First-principles data

* amorphous Ga-Zn oxide (Ga:Zn = 5:1), Ga atom (with a share of the trapped electrons; neighbours O at 1.86, 1.90 and 1.94 Å; nearest metal Ga at 2.46 Å; 1.56 Å from the defect) at an O vacancy (charge 0; the missing O was bonded to 3 Ga and 1 Zn; nearest metals Ga at 1.6 Å, Ga at 1.8 Å, Ga at 2.1 Å, Zn at 2.7 Å and Ga at 3.5 Å): r2SCAN (remark: such values missed their lab check; a learned potential made the glass) quadrupole coupling C_Q of ⁷¹Ga -17.9 MHz, field-gradient asymmetry η 0.63